HfPt4Se7Te3 (P3m1); rev-vdW-DF2; density of states within about 0.4 eV of the Fermi level: 0.313 states/eV per atom
AgAlCuS4Tl (I-4); HSEsol; theoretical band gap: 1.22 eV